[r2SCAN+rVV10] Ni5AuCu2In4 in P3m1, No. 156: density of states within about 0.4 eV of the Fermi level = 0.490 states/eV per atom
[HSE] V2Ru(11-20) in P-3m1, No. 164, 10.3 Å film (remark: doubtful: it includes the strain energy of another functional's geometry): surface energy = 3.10 J/m²
[TM] Zr2Nb2CN3 in R3m, (11-20) surface, 7.9 Å film: work function = 3.31 eV
[HSE] Ag2CdSiSe4 in I-42m, Cu substituting for Cd, 1 in 4: calculated widest gap near the Fermi level = 1.230 eV, calculated gap between filled and empty levels = 0.000 eV
[vdW-DF-cx] Cu3SbSe4 in P-43m, No. 215: density of states within about 0.4 eV of the Fermi level = 0.437 states/eV per atom
[PBEsol+SOC] V3Se2S2 in Cm, No. 8: density of states within about 0.4 eV of the Fermi level = 0.588 states/eV per atom, largest spin moment on one atom = 1.754 μB, largest orbital moment on one atom, in size = 0.021 μB
[MS-PBEl] TiRh8 in I4/mmm: density of states within about 0.4 eV of the Fermi level = 1.178 states/eV per atom
[r2SCAN+D3(BJ)-ATM] ThZrTiO6 in Cm, No. 8: calculated band gap = 3.69 eV
[r²SCAN] MgLaPt in P4/nmm, Ir substituting for Pt, 1 in 8: lattice constant a = 4.233 Å, lattice constant c = 7.853 Å, mean distance from the doped site to its 9 nearest neighbours = 2.974 Å, change in volume per atom = -0.553 %
[r²SCAN] WRuCu2Al6 in Amm2, No. 38, neutral Ru antisite on the Al site (site 3 of 6), 30-atom cell: density of states within about 0.4 eV of the Fermi level = 0.399 states/eV per atom
[DSH] KHO in P2_1/c, No. 14, neutral Cu at an interstitial site, 24-atom cell: calculated widest gap near the Fermi level = 3.040 eV, calculated gap between filled and empty levels = 2.928 eV, net spin moment of the cell = 1 μB, largest spin moment on one atom = 0.080 μB
[r2SCAN+SOC] MgRh3B in C2, No. 5, Cu-on-Mg substitution, 1 in 6 (remark: doubtful: it includes the strain energy of another functional's geometry): substitution energy = 1.38 eV
[HSE] Ta5W2(0001) in R-3m, No. 166, 19.5 Å film: calculated band gap = 0.00 eV
[HISS] V3Rh2 in I4/mmm, No. 139: calculated band gap = 0.00 eV
[GGA-PBEsol] YNiSi in I41md, neutral Ni vacancy, 30-atom cell: density of states within about 0.4 eV of the Fermi level = 0.725 states/eV per atom
[optB86b-vdW] W2Ga2Al7 in C2/m, No. 12: density of states within about 0.4 eV of the Fermi level = 0.371 states/eV per atom
[r²SCAN] ScO2 in C2/m, As substituting for O (next to 4 Sc), 1 in 16: calculated gap between filled and empty levels = 1.085 eV
[OFR2] SrS6 in C2/c, No. 15: volume = 25.1 Å³ per atom
[r²SCAN] Ag12CuIn3 in P4/mmm, neutral Ag vacancy (site 1 of 5), 32-atom cell: mean outward shift of the defect site's first shell of neighbours = -0.107 Å, largest shift of a host atom = 0.168 Å
[r²SCAN] ZnInGeAs3(010) in Cm, No. 8, 4.1 Å film: electron affinity = 3.85 eV
[HSE] LiBaP in P-6m2, No. 187, neutral missing P atom, 54-atom cell: calculated gap between filled and empty levels = 0.000 eV
[GGA-PBEsol] BaVS3 in Cmc21, (110) surface, 17.2 Å film: work function = 3.45 eV
[PBEsol+DMFT] Sc2Ti2Sn2O in I4/mmm, No. 139, neutral missing O atom, 35-atom cell: largest lasting moment of a d shell in the paramagnet = 0.401 μB, largest instantaneous moment of a d shell = 1.693 μB
[r2SCAN+D3(BJ)] elemental selenium, (001) thin film, about 11 Å thick, with S for the outermost Se: density of states within about 0.2 eV of the Fermi level = 0.270 states/eV per atom